Computed values

ZnInAlTe3Se in P1, #1 by r²SCAN+rVV10 and r²SCAN => hole polaron effective mass 0.49 m0
P-4m2 CdZnTe2(112) [zincblende (110)]/I-42d SiO2(100) interface by r²SCAN+rVV10 => work per unit area to separate the interface into two free surfaces 0.13 J/m², shortest interfacial contact distance 3.33 Å, interfacial dipole shift 0.00 eV
beta-sodium disulfide, electrons in the conduction band by HSE06 + SOC => (S²σ/τ)_max at T = 900 K 15 ×10¹⁰ W/(m K² s)
SrPdPtIn in R3m by r²SCAN => main component V_zz of the EFG tensor at Pt 21.5 ×10²¹ V/m², EFG asymmetry parameter η at the Pt site 0.00
Mg2Cd2Te3Se in C2, #5, magnesium vacancy defect by DD-RSH-CAM (remark: further charges may be stable) => E(3+/2+) - E_VBM 0.09 eV
Tl2VIBr5 in Imm2, #44 by r²SCAN+U+rVV10 shifted to the HSE06 gap => index of refraction for a-polarized light (589 nm) 3.31, RI at 589 nm (along b) 2.81, refractive index for 589 nm light polarised parallel to the c-axis 2.49
ordered Hf0.875Zr0.125O2 in P-1, #2, niobium substitutional on hafnium, 2i site at (0.33, 0.09, 0.97), under the growth conditions most favorable for the defect by r²SCAN with HSE06 band edges => E_f(q = +1, E_F = E_VBM) -3.40 eV, E_f(q = 0, E_F = E_VBM) 0.47 eV, E_f(q = -1, E_F = E_VBM) 4.88 eV
silver(III) oxide in Fdd2, #43, thulium substitutional on silver, μ_i fixed by the host's decomposition phases by r²SCAN with HSE06 band edges => E_f(q = +1, E_F = E_VBM) -0.36 eV
ordered LaGa0.5Al0.5 in P2_1/m, #11 by r²SCAN => size of the Al NMR quadrupolar coupling C_Q 3.05 MHz, highest nuclear quadrupole resonance frequency of aluminum 0.856 MHz
Cr0.125Mg0.875O in Fm-3m, #225, random substitutional alloy by r²SCAN => net spin moment m_s 0.00 μB/atom
MgHfIrPt in I-4m2 by r²SCAN => size of the Hf NMR quadrupolar coupling C_Q 396 MHz, highest nuclear quadrupole resonance frequency of hafnium 84.9 MHz, main component V_zz of the EFG tensor at Ir 4.08 ×10²¹ V/m², EFG asymmetry parameter η at the Ir site 0.00, size of the Ir NMR quadrupolar coupling C_Q 80.5 MHz, highest nuclear quadrupole resonance frequency of iridium 40.3 MHz
Hf2ZrTaFe8 in P3m1, #156 by r²SCAN + SOC => Zr orbital moment for magnetization along the c axis -0.052 μ_B, Ta orbital moment for magnetization along the c axis 0.017 μ_B, m_L(Zr) with spins along the a direction -0.032 μ_B, m_L(Ta) with spins along the a direction 0.000 μ_B